Simulation summary

gaseous Ru(allyl)(cod)⁺, singlet, cation of: (allyl)(1,5-cyclooctadiene)ruthenium
functional: B2GP-PLYP-D3(BJ)//ωB97X-D3(BJ)
singlet–triplet electronic energy gap (E_T − E_S): 0.58 eV

the gas-phase reaction Rh(EtCp)(CO)2 → Rh(CO)2 + EtCp
functional: CCSD(T)//PBE0-D3(BJ)
remark: not checked against measurements
reaction enthalpy for bond cleavage at 298 K: 393.7 kJ/mol

the gas-phase abstraction MoCl4 + SiH3 → MoCl3 + SiH3Cl
functional: ωB97M-V//ωB97X-D3(BJ)
remark: this method missed its lab check on activation energies
activation enthalpy ΔH‡ at 298 K (quartet pathway, relative to isolated reactants): -54.7 kJ/mol

Ru(EtCp)(dmpd) adsorbed on Ru(0001) precovered with 5.0 H per nm², 1.59 nm² cell, dmpd: 2,4-dimethylpentadienyl
functional: r²SCAN+rVV10//rev-vdW-DF2
remark: the same calculation in rev-vdW-DF2 missed its lab check on clean surfaces; the search may have missed a lower arrangement of the layer
adsorption energy, with more negative values meaning stronger binding: -1.79 eV
ΔE_ads relative to the clean surface (positive = weaker adsorption): 0.14 eV

monoclinic HfO2(010) sandwiched between TiN(001) electrodes, Ti atom (bonded to 1 O at 2.05 Å and 5 N at 2.07 to 2.23 Å; in the electrode's outer plane) in a stack
functional: LAK ΔSCF on r²SCAN geometries
remark: atoms' shifts narrowly missed their lab check; one small model of the interface; the stack has a lower, rebuilt form
binding energy of the titanium 2p3/2 core level from the Fermi energy, calibrated using one experimental line: 455.52 eV
ΔE_B(Ti 2p) relative to the mean line inside the electrode: 0.56 eV

silicon, substitutional iron dopant (Fe_{Si}), charge -1, spin 5/2, about Td symmetry, nucleus: Si with 4 Si at 2.35 to 2.36 Å, 5.94 Å from the atom with the most spin, mean of 12 alike
functional: DFT-HSE06
remark: the isotropic part lacks core polarization
²⁹Si HFC A_xx (principal value of smallest magnitude): -2.60 MHz
²⁹Si hyperfine parameter A_2 (principal values ordered by magnitude): -2.68 MHz
largest-magnitude principal value of the ²⁹Si hyperfine tensor: -4.10 MHz

gas-phase reaction Zr(nPr)4 → Zr(nPr)3 + nPr
functional: r²SCAN-D4//PBE0-D3(BJ)
remark: not checked against measurements
reaction enthalpy for bond cleavage at 298 K: 269.7 kJ/mol

the reaction BH2N(C(CH3)(NCH(CH3)2))(CH(CH3)2)* → iPr-amd* + BH2* on Co(0001), iPr-amd: N,N'-diisopropylacetamidinate
functional: harmonic transition-state theory on optB88-vdW//rev-vdW-DF2
remark: the same calculation in rev-vdW-DF2 missed its lab check on barriers
log10 of the forward rate constant in s⁻¹ at 200 °C: 3.6
log10 of the forward rate constant in s⁻¹ at 300 °C: 5.4
log10 of the forward rate constant in s⁻¹ at 400 °C: 6.6
base-10 logarithm of the per-site reverse rate constant in s⁻¹ at 300 °C and unit coverages: 10.0
log10 of the reactive uptake coefficient per gas-surface collision at T = 300 °C: 0.0

gas-phase abstraction Ir(EtCp)(cod) + CH3 → Ir(cyclo[C(CH2CH2)CHCHCHCH])(cod) + CH4, cod: 1,5-cyclooctadiene
functional: ωB97X-D3(BJ)
ΔS of reaction at 1 bar and 298 K: -1.2 J/(mol K)
zero-point energy difference (products minus reactants): 0.3 kJ/mol

amorphous In-Ga-Zn oxide (In:Ga:Zn = 1:1:4), O atom (neighbours Ga at 1.84 Å (which has 4 O), Zn at 1.86 Å (3 O), In at 2.14 Å (5 O); 2.74 Å from the defect) at an O vacancy (charge +1; the missing O was bonded to 1 In and 3 Zn; nearest metals Zn at 1.7 Å, Zn at 1.7 Å, Zn at 1.9 Å, In at 2.4 Å and Ga at 3.6 Å)
functional: DFT-r2SCAN
remark: not checked against measurements; a learned potential made the glass; this form is never the stable one in HSE06
isotropic hyperfine interaction constant of the ¹⁷O nucleus: -28.9 MHz
smallest-magnitude ¹⁷O A-tensor principal component: -19.1 MHz
¹⁷O hyperfine coupling A_yy (intermediate-magnitude principal value): -19.4 MHz
principal ¹⁷O HFCC (largest in magnitude): -48.3 MHz

undercoordinated Si atom with a dangling bond and bonds to one O and two Si near the dielectric-semiconductor interface in model 2 of the HfO2/SiO2/Si(001) stack, depth 0.6 Å in the Si, lower (001) face against SiO2, interface 4
functional: DFT-r2SCAN
remark: one site in one model; the same calculation in HSE06 failed its lab check
effective correlation energy U_eff at charge state 0: 0.95 eV

CH2NH2* on W(110)
functional: r²SCAN+rVV10//rev-vdW-DF2
remark: the same calculation in rev-vdW-DF2 missed its lab check
formation energy w.r.t. CH4(g) + NH3(g) + H2(g): -0.31 eV